Computed values

r2SCAN+rVV10 predicts that NbInPb2O6 [Pmm2, orthorhombic] has a hole effective mass (harmonic mean over directions) of 0.739 m0.
r2SCAN+rVV10 predicts that Al2SeS [R3m, rhombohedral] has a hole effective mass (harmonic mean over directions) of 0.588 m0.
GGA-PBEsol gives Sc2GaAlO6 [R3] a hole effective mass (harmonic mean over directions) of 1.584 m0.
PBE+D3 predicts that Sn2ZnCdO6 [R3, rhombohedral] has a hole effective mass (harmonic mean over directions) of 2.530 m0.